DFT results

formula  space group  case  functional  remark  result
TiBi  P63/mmc  started as NiAs type  PBEsol+DMFT  -  highest long-lived on-site d-electron moment in the paramagnetic (PM) phase 0.355 μ_B; largest equal-time local magnetic moment of any d shell 1.697 μ_B; mass enhancement factor 1.384
orthorhombic CoFe2Ni5  Cmmm  -  PBEsol+DMFT  -  highest long-lived on-site d-electron moment in the paramagnetic (PM) phase 2.355 μ_B; largest equal-time local magnetic moment of any d shell 2.645 μ_B
monoclinic CuHgF5  C2/m  -  PBEsol+DMFT  -  highest long-lived on-site d-electron moment in the paramagnetic (PM) phase 1.840 μ_B; largest equal-time local magnetic moment of any d shell 1.879 μ_B
triclinic C12H12Br4CuN2  P-1  at 2 GPa  PBEsol+DMFT  -  highest long-lived on-site d-electron moment in the paramagnetic (PM) phase 0.207 μ_B; largest equal-time local magnetic moment of any d shell 0.552 μ_B
tetragonal V2FeCo  P4/mmm  -  PBEsol+DMFT  -  highest long-lived on-site d-electron moment in the paramagnetic (PM) phase 0.763 μ_B; largest equal-time local magnetic moment of any d shell 1.909 μ_B; mass enhancement factor 1.975
rhombohedral KRuO3  R-3  -  PBEsol+DMFT  -  highest long-lived on-site d-electron moment in the paramagnetic (PM) phase 0.282 μ_B; largest equal-time local magnetic moment of any d shell 1.654 μ_B; mass enhancement factor 1.288
rhombohedral CdCo3O4  R-3m  -  PBEsol+DMFT  -  highest long-lived on-site d-electron moment in the paramagnetic (PM) phase 2.881 μ_B; largest equal-time local magnetic moment of any d shell 2.901 μ_B
orthorhombic MnPt (platinum manganese)  Amm2  -  PBEsol+DMFT  not the ground state  highest long-lived on-site d-electron moment in the paramagnetic (PM) phase 3.962 μ_B; largest equal-time local magnetic moment of any d shell 4.061 μ_B
orthorhombic VBr2Cl  Ama2  -  PBEsol+DMFT  -  highest long-lived on-site d-electron moment in the paramagnetic (PM) phase 1.960 μ_B; largest equal-time local magnetic moment of any d shell 2.287 μ_B
hexagonal W2TiTe6  P-6m2  -  PBEsol+DMFT  -  highest long-lived on-site d-electron moment in the paramagnetic (PM) phase 0.099 μ_B; largest equal-time local magnetic moment of any d shell 1.558 μ_B; mass enhancement factor 1.112
Co2Pt2NiAl5  Amm2  -  PBEsol+DMFT  -  highest long-lived on-site d-electron moment in the paramagnetic (PM) phase 0.319 μ_B; largest equal-time local magnetic moment of any d shell 1.352 μ_B; mass enhancement factor 1.386
orthorhombic Mn2CoPd3  Cmmm  -  PBEsol+DMFT  -  highest long-lived on-site d-electron moment in the paramagnetic (PM) phase 3.915 μ_B; largest equal-time local magnetic moment of any d shell 4.010 μ_B
orthorhombic CoFe7B4  Amm2  -  PBEsol+DMFT  -  highest long-lived on-site d-electron moment in the paramagnetic (PM) phase 1.174 μ_B; largest equal-time local magnetic moment of any d shell 2.032 μ_B; mass enhancement factor 2.140
MgLa2CoO6  R-3  +1.6% uniaxial strain along [0001], other dimensions held  PBEsol+DMFT  -  highest long-lived on-site d-electron moment in the paramagnetic (PM) phase 0.990 μ_B; largest equal-time local magnetic moment of any d shell 1.535 μ_B
trigonal TiV3Pb2Ge2  P3m1  -  PBEsol+DMFT  -  highest long-lived on-site d-electron moment in the paramagnetic (PM) phase 0.804 μ_B; largest equal-time local magnetic moment of any d shell 2.158 μ_B; mass enhancement factor 1.641
trigonal Pb3MnBi2O9  P-3m1  on the lattice of Ba3MnBi2O9  PBEsol+DMFT  -  highest long-lived on-site d-electron moment in the paramagnetic (PM) phase 3.242 μ_B; largest equal-time local magnetic moment of any d shell 3.434 μ_B
L21 Ni2CuSn  -  -3% biaxial strain in the (111) plane  PBEsol+DMFT  -  highest long-lived on-site d-electron moment in the paramagnetic (PM) phase 0.049 μ_B; largest equal-time local magnetic moment of any d shell 0.924 μ_B; mass enhancement factor 1.241
tetragonal V2PdAg  P4/mmm  -  PBEsol+DMFT  -  highest long-lived on-site d-electron moment in the paramagnetic (PM) phase 0.856 μ_B; largest equal-time local magnetic moment of any d shell 2.188 μ_B; mass enhancement factor 1.782
cubic Ba2IrPdO6  Fm-3m  on the lattice of Ba2IrNiO6  PBEsol+DMFT  -  highest long-lived on-site d-electron moment in the paramagnetic (PM) phase 0.296 μ_B; largest equal-time local magnetic moment of any d shell 1.177 μ_B; mass enhancement factor 1.063
tetragonal Zr3Co2Cu  P4/mmm  -  PBEsol+DMFT  -  highest long-lived on-site d-electron moment in the paramagnetic (PM) phase 0.417 μ_B; largest equal-time local magnetic moment of any d shell 1.495 μ_B; mass enhancement factor 1.401
orthorhombic FeCo6Pd  Pmm2  -  PBEsol+DMFT  -  highest long-lived on-site d-electron moment in the paramagnetic (PM) phase 2.192 μ_B; largest equal-time local magnetic moment of any d shell 2.583 μ_B
hexagonal Zr6CrAs2  P-62m  at 20 GPa  PBEsol+DMFT  -  highest long-lived on-site d-electron moment in the paramagnetic (PM) phase 0.195 μ_B; largest equal-time local magnetic moment of any d shell 1.938 μ_B; mass enhancement factor 1.042
MnCr2SnSe6  R3  -  PBEsol+DMFT  -  highest long-lived on-site d-electron moment in the paramagnetic (PM) phase 4.321 μ_B; largest equal-time local magnetic moment of any d shell 4.382 μ_B
Ni3Si  Fm-3m  on the lattice of Mn3Si  PBEsol+DMFT  -  highest long-lived on-site d-electron moment in the paramagnetic (PM) phase 0.118 μ_B; largest equal-time local magnetic moment of any d shell 1.000 μ_B; mass enhancement factor 1.443